{"compound": "monoclinic Mg3NpZr2N6", "space_group": "C2/m, no. 12", "method": "DFT-r2SCAN", "Np-site μ_spin magnitude (incl. SOC) [μB]": 2.36}
{"compound": "CeY2I6", "space_group": "C2/m", "method": "r²SCAN+rVV10", "Ce-site μ_spin magnitude (incl. SOC) [μB]": 1.56, "Y-site μ_spin magnitude (incl. SOC) [μB]": 0.34}
{"compound": "tetragonal V2CoIr9", "space_group": "P4/mmm, no. 123", "method": "DFT-r2SCAN", "Co-site μ_spin magnitude (incl. SOC) [μB]": 2.06}
{"compound": "monoclinic CsTiW2O8", "space_group": "C2/m, no. 12", "method": "r²SCAN+U", "Ti-site μ_spin magnitude (incl. SOC) [μB]": 0.67}
{"compound": "monoclinic Cs3NpF6", "space_group": "C2/m, no. 12", "method": "r²SCAN+U", "Np-site μ_spin magnitude (incl. SOC) [μB]": 3.32, "net spin moment with SOC [μB per formula unit]": 3.88}
{"compound": "tetragonal Ta2VPd9", "space_group": "P4/mmm, no. 123", "method": "DFT-r2SCAN", "V-site μ_spin magnitude (incl. SOC) [μB]": 2.34}
{"compound": "La5Os2O12", "space_group": "C2/m", "method": "DFT-r2SCAN", "Os-site μ_spin magnitude (incl. SOC) [μB]": 0.65}
{"compound": "cubic Ba2MgNpO6", "space_group": "Fm-3m, no. 225", "method": "r²SCAN+U", "Np-site μ_spin magnitude (incl. SOC) [μB]": 0.97}
{"compound": "Sr2CrSbO6", "space_group": "C2/m", "method": "r²SCAN+U", "Cr-site μ_spin magnitude (incl. SOC) [μB]": 2.43}
{"compound": "rhombohedral KSr3IrO6", "space_group": "R-3c, no. 167", "method": "DFT-r2SCAN", "Ir-site μ_spin magnitude (incl. SOC) [μB]": 0.63}
{"compound": "Pu", "space_group": "P63/mmc", "method": "DFT-r2SCAN", "Pu-site μ_spin magnitude (incl. SOC) [μB]": 4.74}
{"compound": "monoclinic CuHgH2F6", "space_group": "P21/c, no. 14", "method": "r²SCAN+U", "Cu-site μ_spin magnitude (incl. SOC) [μB]": 0.80}
{"compound": "KTl3V2Cl9", "space_group": "C2/m", "method": "r²SCAN+U+rVV10", "V-site μ_spin magnitude (incl. SOC) [μB]": 2.08}
{"compound": "monoclinic Ca3Ce2NpN6", "space_group": "C2/m, no. 12", "method": "DFT-r2SCAN", "Np-site μ_spin magnitude (incl. SOC) [μB]": 2.40, "net spin moment with SOC [μB per formula unit]": 2.83}
{"compound": "rhombohedral Rb3Sc3USe8", "space_group": "R-3m, no. 166", "method": "r²SCAN+rVV10", "U-site μ_spin magnitude (incl. SOC) [μB]": 1.81, "net spin moment with SOC [μB per formula unit]": 1.89}
{"compound": "trigonal CdRhTeO6", "space_group": "P-31c, no. 163", "method": "DFT-r2SCAN", "Rh-site μ_spin magnitude (incl. SOC) [μB]": 0.48, "net spin moment with SOC [μB per formula unit]": 0.99}
{"compound": "V6Ru5Pt", "space_group": "Cmmm", "method": "DFT-r2SCAN", "Ru-site μ_spin magnitude (incl. SOC) [μB]": 0.25, "Pt-site μ_spin magnitude (incl. SOC) [μB]": 0.28, "net spin moment with SOC [μB per formula unit]": 7.10}
{"compound": "triclinic C2H12F6N2O6P2U2", "space_group": "P-1, no. 2", "method": "r²SCAN+rVV10", "U-site μ_spin magnitude (incl. SOC) [μB]": 1.57, "net spin moment with SOC [μB per formula unit]": 1.91}
{"compound": "monoclinic EuCu2Sn2", "space_group": "C2/m, no. 12", "method": "DFT-r2SCAN", "Eu-site μ_spin magnitude (incl. SOC) [μB]": 6.76}
{"compound": "tetragonal NpRh2Si2", "space_group": "I4/mmm, no. 139", "method": "DFT-r2SCAN", "Np-site μ_spin magnitude (incl. SOC) [μB]": 3.45}
{"compound": "orthorhombic FeWO4", "space_group": "Pbcn, no. 60", "method": "r²SCAN+U", "Fe-site μ_spin magnitude (incl. SOC) [μB]": 3.46}
{"compound": "orthorhombic TaFeNiIr", "space_group": "Pmmm, no. 47", "method": "DFT-r2SCAN", "Ta-site μ_spin magnitude (incl. SOC) [μB]": 0.33, "Fe-site μ_spin magnitude (incl. SOC) [μB]": 2.35, "net spin moment with SOC [μB per formula unit]": 1.87}
{"compound": "tetragonal Mn3NiIr12", "space_group": "P4/mmm, no. 123", "method": "DFT-r2SCAN", "Mn-site μ_spin magnitude (incl. SOC) [μB]": 3.37, "Ni-site μ_spin magnitude (incl. SOC) [μB]": 0.86, "net spin moment with SOC [μB per formula unit]": 0.61}
{"compound": "PbCuAs2O7", "space_group": "P21/c", "method": "r²SCAN+U", "Cu-site μ_spin magnitude (incl. SOC) [μB]": 0.73}
{"compound": "LaYbS3", "space_group": "Pnma", "method": "DFT-r2SCAN", "Yb-site μ_spin magnitude (incl. SOC) [μB]": 0.69}
{"compound": "monoclinic K2PuZrTe4", "space_group": "P2/m, no. 10", "method": "r²SCAN+rVV10", "Pu-site μ_spin magnitude (incl. SOC) [μB]": 4.88, "Zr-site μ_spin magnitude (incl. SOC) [μB]": 0.50}
{"compound": "monoclinic Rb2ScU2S6", "space_group": "C2/m, no. 12", "method": "r²SCAN+rVV10", "U-site μ_spin magnitude (incl. SOC) [μB]": 2.08, "net spin moment with SOC [μB per formula unit]": 4.76}
{"compound": "orthorhombic RbGdMgTe3", "space_group": "Cmcm, no. 63", "method": "r²SCAN+rVV10", "Gd-site μ_spin magnitude (incl. SOC) [μB]": 7.00}
{"compound": "tetragonal K2PbCoO4", "space_group": "I-4, no. 82", "method": "r²SCAN+U", "Co-site μ_spin magnitude (incl. SOC) [μB]": 2.48, "net spin moment with SOC [μB per formula unit]": 3.00}
{"compound": "monoclinic U2(C2O4)F6·2H2O", "space_group": "C2/c, no. 15", "method": "r²SCAN+U", "U-site μ_spin magnitude (incl. SOC) [μB]": 1.61}
{"compound": "tetragonal UCl4F", "space_group": "I4/m, no. 87", "method": "r²SCAN+rVV10", "U-site μ_spin magnitude (incl. SOC) [μB]": 0.91}
{"compound": "tetragonal Hf3CoRh2", "space_group": "P4/mmm, no. 123", "method": "DFT-r2SCAN", "Co-site μ_spin magnitude (incl. SOC) [μB]": 1.62}